{"formula": "amorphous InGaZnO4 (cooled at 270 K/ps)", "case": "Zn atom (bonded to 4 O; 3.00 Å from the defect) at an O vacancy holding two H (charge 0; as two H on metals; the missing O was bonded to 2 In and 1 Ga; nearest metals Ga at 1.8 Å, In at 2.3 Å, Zn at 2.8 Å, In at 2.9 Å and Zn at 3.5 Å)", "xc": "HSE06 on r2SCAN geometries", "remark": "such values missed their lab check; a learned potential made the glass; includes a lasting rearrangement of the glass", "QCC C_Q for Zn-67 [MHz]": -20.0}
{"formula": "amorphous In-Ga-Zn oxide (In:Ga:Zn = 2:1:3)", "case": "Zn atom (bonded to 4 O at 1.92 to 2.04 Å), defect-free, quenched sample 1", "xc": "r2SCAN with semicore states", "remark": "such values missed their lab check; a learned potential made the glass", "QCC C_Q for Zn-67 [MHz]": 30.1}
{"formula": "amorphous In-Ga-Zn-O (In:Ga:Zn = 1:1:4)", "case": "Zn atom (bonded to 5 O; 3.52 Å from the defect) at interstitial H (charge -1; as H on metal; nearest metals Ga at 1.5 Å, Ga at 2.3 Å, Zn at 2.5 Å, Zn at 3.0 Å and Ga at 3.1 Å)", "xc": "HSE06 on r2SCAN geometries", "remark": "such values missed their lab check; a learned potential made the glass; usually not the lowest form at this charge", "QCC C_Q for Zn-67 [MHz]": 27.1}
{"formula": "amorphous In-Zn oxide (In:Zn = 1:3)", "case": "Zn atom (bonded to 4 O; to 5 O without the defect; 2.38 Å from the defect) at an O vacancy (charge 0; the missing O was bonded to 1 In and 3 Zn; nearest metals Zn at 1.7 Å, Zn at 1.9 Å, In at 2.2 Å, Zn at 2.4 Å and Zn at 3.1 Å)", "xc": "LAK on r2SCAN geometries", "remark": "such values missed their lab check; a learned potential made the glass; it may ionize in a larger cell; the sign means little, as η is near 1", "QCC C_Q for Zn-67 [MHz]": -23.8}
{"formula": "amorphous In-Ga-Zn-O (In:Ga:Zn = 3:1:2)", "case": "Zn atom (bonded to 5 O; to 3 O without the defect; 3.44 Å from the defect) at interstitial H (charge -1; as a hydroxyl; nearest metals Ga at 2.5 Å, In at 2.8 Å, Zn at 2.8 Å, Zn at 3.2 Å and Ga at 3.3 Å)", "xc": "HSE06 on r2SCAN geometries", "remark": "such values missed their lab check; a learned potential made the glass; it may ionize in a larger cell; metals trap two of the electrons, and in HSE06 such forms are almost never as stable as charge +1", "QCC C_Q for Zn-67 [MHz]": 28.6}
{"formula": "non-crystalline Ga-Zn oxide of metal composition Ga:Zn = 1:1", "case": "Zn atom (bonded to 4 O; 3.05 Å from the defect) at an O vacancy holding two H (charge +2; as one H on metal and a hydroxyl; the missing O was bonded to 2 Ga and 1 Zn; nearest metals Ga at 1.7 Å, Ga at 2.1 Å, Zn at 2.2 Å, Zn at 3.3 Å and Zn at 3.5 Å)", "xc": "LAK on r2SCAN geometries", "remark": "such values missed their lab check; a learned potential made the glass", "QCC C_Q for Zn-67 [MHz]": 32.8}
{"formula": "amorphous In-Ga-Zn-O (In:Ga:Zn = 5:1:6)", "case": "Zn atom (bonded to 4 O at 1.91 to 2.09 Å), defect-free, quenched sample 4", "xc": "r2SCAN with semicore states", "remark": "such values missed their lab check; a learned potential made the glass", "QCC C_Q for Zn-67 [MHz]": 21.3}
{"formula": "amorphous In-Ga-Zn oxide (In:Ga:Zn = 1:3:6)", "case": "Zn atom (bonded to 4 O; 2.92 Å from the defect) at interstitial H (charge +1; as a hydroxyl; nearest metals Zn at 2.5 Å, Zn at 2.7 Å, In at 2.7 Å, Zn at 2.7 Å and Ga at 2.8 Å)", "xc": "r2SCAN meta-GGA", "remark": "such values missed their lab check; a learned potential made the glass; includes a lasting rearrangement of the glass", "QCC C_Q for Zn-67 [MHz]": 21.3, "electric-field-gradient (EFG) asymmetry η": 0.66}
{"formula": "amorphous In-Ga-Zn oxide (In:Ga:Zn = 1:1:2)", "case": "Zn atom (bonded to 4 O at 1.93 to 2.04 Å), defect-free, quenched sample 6", "xc": "r2SCAN meta-GGA", "remark": "such values missed their lab check; a learned potential made the glass", "QCC C_Q for Zn-67 [MHz]": 14.1, "electric-field-gradient (EFG) asymmetry η": 0.68}
{"formula": "amorphous In-Zn oxide (In:Zn = 1:1)", "case": "Zn atom (bonded to 4 O; 3.44 Å from the defect) at interstitial H (charge +1; as a hydroxyl; nearest metals In at 2.3 Å, Zn at 2.5 Å, In at 2.6 Å, In at 2.6 Å and In at 2.9 Å)", "xc": "r2SCAN meta-GGA", "remark": "such values missed their lab check; a learned potential made the glass", "QCC C_Q for Zn-67 [MHz]": 32.4, "electric-field-gradient (EFG) asymmetry η": 0.53}